First-principles data

InIrNb (space group P-62m) / r²SCAN / ratio of absorption cross-section to particle volume for a small sphere suspended in water at wavelengths of 400 to 700 nm: 9.8 μm²/μm³ / ratio of absorption cross-section to particle volume for a small sphere suspended in water at wavelengths of 700 to 1350 nm: 2.9 μm²/μm³
InCuLu (space group P-62m) / r²SCAN / ratio of absorption cross-section to particle volume for a small sphere suspended in water at wavelengths of 400 to 700 nm: 17 μm²/μm³ / ratio of absorption cross-section to particle volume for a small sphere suspended in water at wavelengths of 700 to 1350 nm: 4.6 μm²/μm³
tetragonal Mo5Si3 / r²SCAN / mean atoms-in-molecules (AIM) basin volume for Mo: 14.5 Å3 / mean atoms-in-molecules (AIM) basin volume for Si: 13.8 Å3
SrCaSi (space group F-43m) / r2SCAN + SOC / valence-band spin-splitting energy: 0.00 meV / spin splitting of the conduction band: 0.00 meV
HfY4As5 (space group I4/m) / r²SCAN / E_form: -1.67 eV atom⁻¹
BiInBa2Sb (space group P2_1/m) / r2SCAN+rVV10 / occupied Bi 6s band center relative to the Fermi level: -11.02 eV / n(Bi 6p) per atom summed over filled states: 4.0 / occupied Bi 6p band center relative to the Fermi level: -2.40 eV / n(Sb 5s) per atom summed over filled states: 1.7 / occupied Sb 5s band center relative to the Fermi level: -9.16 eV / n(Sb 5p) per atom summed over filled states: 4.6
K3TlCl6 (space group P21/c) / r2SCAN+rVV10 / ratio of bulk to shear moduli (K/G): 2.88 / longitudinal sound velocity vL: 3.03 km s⁻¹ / transverse elastic wave velocity vt: 1.47 km s⁻¹ / vm: 1.66 km s⁻¹ / Debye temperature (ΘD): 160 K / κ_min: 0.35 W/(m K)
Ga2CaGe2 (space group P-3m1) / r²SCAN / shear elastic modulus: 14.4 GPa / modulus of elasticity in tension: 39.9 GPa / Poisson's ratio (μ): 0.38 / density ρ: 4.98 g/cm^3 / bulk modulus (K): 56.9 GPa / universal elastic anisotropy index: 11
NiOCl (space group Pmmn) / HSE / computed energy band gap: 0.00 eV
MnK2O4 (space group Pnma) / r2SCAN+U / main component Vzz of the EFG tensor at Mn: 9.83 ×10²¹ V/m² / Mn quadrupolar asymmetry parameter ηQ: 0.05 / absolute value of the nuclear quadrupole coupling constant of manganese: 78.4 MHz / maximum manganese nuclear quadrupole resonance (NQR) frequency: 23.5 MHz
Ga3Ti4Sc2C3 (space group C2/c) / r²SCAN / dNN(Ti–C): 2.09 Å / dNN(Sc–C): 2.31 Å / shortest Ga–Ga distance: 2.74 Å
AlIn2MgBa (space group I-4m2) / r²SCAN / shear elastic modulus: 30.2 GPa / modulus of elasticity in tension: 73.4 GPa / Poisson's ratio (μ): 0.21 / density ρ: 4.98 g/cm^3 / bulk modulus (K): 42.9 GPa / universal elastic anisotropy index: 0.15
CdLaKBr6 (space group P-31c) / r2SCAN+rVV10 / electron density-of-states effective mass: 1.3 m₀ / conduction-band effective DOS at 300 K: 3.8e+19 per cm³ / energy difference between the first and second conduction bands: 0.00 eV / mh*: 7.8 m₀ / hole DOS effective mass: 15 m₀ / VB effective density of states at 300 K: 1.4e+21 per cm³
Hf3ScTe8 (space group R-3m) / r2SCAN+rVV10 / reflectance at 450 nm: 24 % / reflectance at 550 nm: 43 % / reflectance at 633 nm: 50 % / reflectance at 650 nm: 51 %
Zn2Cu2La (space group I4/mmm) / r²SCAN / ρ × λ (worst axis): 11.2 ×10⁻¹⁶ Ω m²
Fe10HfLa (space group Pmmm) / r²SCAN / ωp: 3.44 eV / RMS Fermi velocity: 3.22 ×10⁵ m/s / ρ·λ: 16.6 ×10⁻¹⁶ Ω m² / minimum plasma energy ħω_p: 2.64 eV / plasma frequency along the direction where it is highest: 3.81 eV / resistivity–mean free path product along the best axis: 13.3 ×10⁻¹⁶ Ω m²